Simulation summary

PET-OMAD-S (machine-learned potential) gives a (11-20)-oriented Nb2CN surface (R-3m) (7.8 Å thin film) a surface energy of 2.9 J/m². EAM (force field) gives a (0001)-oriented dhcp Al surface (11.7 Å thin film) a surface energy of 0.9 J/m². Experiment gives Al (Fm-3m) a mean surface energy of 0.98 J/m². DFT-PBE gives a (1 0 0)-oriented AgTe2Se surface (I4/mmm) (5.8 Å thin film) a surface energy of 0.3 J/m². PW91 gives a (1 0 0)-oriented ordered PdGe0.5Si0.5 surface (P21) (14.8 Å thin film) (remark: doubtful: it includes the strain energy of another functional's geometry) a surface energy of 0.6 J/m². MACE-MPA-0 (machine-learned potential) predicts that a (0 0 1)-oriented bcc Fe surface (14.2 Å thin film) has a surface energy of 2.5 J/m². Experimentally, Fe (δ, Im-3m) has a mean surface energy of 2.22 J/m² (high temperature, printed temperature unit doubtful). DFT-PBEsol gives the (001) surface of CoTa2O6 (P42/mnm) (4.5 Å film) a surface energy of 2.9 J/m². DFT-PBE gives a (1 0 0)-oriented ZrNiSi2 surface (Pmn21) (7.7 Å thin film) (remark: doubtful: it includes the strain energy of another functional's geometry) a surface energy of 1.3 J/m². DFT-PBE predicts that a (1 1 1)-oriented CoCu3 surface (Pm-3m) (8.2 Å thin film) (remark: doubtful: it includes the strain energy of another functional's geometry) has a surface energy of 1.5 J/m². PET-OMat-S (machine-learned potential) gives the (010) surface of W2Mo (Fmmm) (11.3 Å film) a surface energy of 3.1 J/m². DFT-PBEsol predicts that the (11-20) surface of GaAlBi2 (P3m1) (6.7 Å film) has a surface energy of 0.4 J/m². MACE-MPA-0 (machine-learned potential) predicts that the (010) surface of YZrPt2 (Amm2) (3.5 Å film) has a surface energy of 1.2 J/m². CHGNet 0.3.0 (machine-learned potential) gives a (0 0 1)-oriented TiPt8 surface (I4/mmm) (5.9 Å thin film) a surface energy of 1.3 J/m². PET-MAD-S 1.6 (machine-learned potential) predicts that a (11-20)-oriented ZrTiCS surface (R3m) (10.0 Å thin film) has a surface energy of 2.2 J/m². EAM (force field) gives a (11-20)-oriented L11 CuNi surface (7.4 Å thin film) a surface energy of 2.8 J/m². DFT-PBEsol gives the (010) surface of marcasite-type RuSb2 (Pnnm) (16.7 Å film) a surface energy of 1.3 J/m². DFT-PBE predicts that a (0 0 1)-oriented surface of periclase (MgO) (8.5 Å thin film) has a surface energy of 0.9 J/m². Measurements on it find a surface energy of 1.2 J/m² (rock-salt, (001) face). MEAM (force field) predicts that a (1 1 0)-oriented fcc Ni surface (11.0 Å thin film) has a surface energy of 2.0 J/m². Measurements on Ni (Fm-3m) find a mean surface energy of 2.28 J/m² (crystal-vapor). DFT-PBEsol predicts that a (11-20)-oriented CSi3 surface (R3m) (5.1 Å thin film) has a surface energy of 1.2 J/m². RPBE gives a (11-20)-oriented ordered In0.5Al0.5Sb surface (P3m1) (11.2 Å thin film) (remark: doubtful: it includes the strain energy of another functional's geometry) a surface energy of 0.3 J/m². DFT (LDA) predicts that the (11-20) surface of 2H-AgCoO2 (P63/mmc) (7.1 Å film) (remark: doubtful: it includes the strain energy of another functional's geometry) has a surface energy of 1.9 J/m². vdW-DF-C09 predicts that a (0 1 0)-oriented cotunnite-type CaF2 surface (3.6 Å thin film) has a surface energy of 0.7 J/m². Measurements on CaF2 (fluorite, Fm-3m) find a surface energy of 0.45 J/m² (controlled cleavage). SevenNet-l3i5 (machine-learned potential) gives a (11-20)-oriented La2ScAlO6 surface (R-3) (8.4 Å thin film) a surface energy of 1.0 J/m². DFT (r2SCAN) gives the (010) surface of Hf2Ta3C5 (Immm) (9.0 Å film) a surface energy of 1.6 J/m². DFT-PBE predicts that the (100) surface of Ru5Ni (Pmn21) (8.1 Å film) has a surface energy of 3.1 J/m². DFT-PBEsol predicts that a (0 1 0)-oriented PtPdGeSi surface (P21/m) (5.4 Å thin film) (remark: doubtful: it includes the strain energy of another functional's geometry) has a surface energy of 1.5 J/m². DFT-PBEsol predicts that a (10-10)-oriented ZrN surface (P63/mmc) (8.3 Å thin film) (remark: doubtful: it includes the strain energy of another functional's geometry) has a surface energy of 2.5 J/m². SCAN predicts that a (0 0 1)-oriented surface of clausthalite (PbSe) (18.6 Å thin film) (remark: doubtful: it includes the strain energy of another functional's geometry) has a surface energy of 0.2 J/m². PET-MAD-S 1.6 (machine-learned potential) predicts that a (1 0 0)-oriented ordered Zr0.5Ti0.5N surface (C2/m) (6.7 Å thin film) has a surface energy of 1.3 J/m². DFT-PBEsol gives a (1 0 0)-oriented ordered Ta0.5Nb0.5N surface (Imm2) (5.8 Å thin film) a surface energy of 3.5 J/m². SCAN predicts that a (1 0 0)-oriented LiBeAs surface (P4/nmm) (11.2 Å thin film) (remark: doubtful: it includes the strain energy of another functional's geometry) has a surface energy of 0.7 J/m². DFT (r2SCAN) gives a (1 0 0)-oriented ordered Al0.2Sc0.8N surface (I4/m) (6.9 Å thin film) a surface energy of 1.7 J/m². DFT-PBEsol predicts that the (110) surface of Heusler FeCo2Ge (Fm-3m) (6.0 Å film) has a surface energy of 2.0 J/m².